Simulation summary

| formula | symmetry | measured | method | formation enthalpy [eV atom⁻¹] |
|---|---|---|---|---|
| zircon-type YbVO4 | - | - | BLYP | -2.87 |
| PbTaSe2 | P-6m2 | - | DFT-PBEsol | -0.69 |
| parawollastonite-type CdSiO3 | - | formation enthalpy = -1189 kJ/mol (monoclinic, 298 K) | DFT-PBEsol | -2.17 |
| NiPS3 | C2/m | - | HSEsol | -0.55 |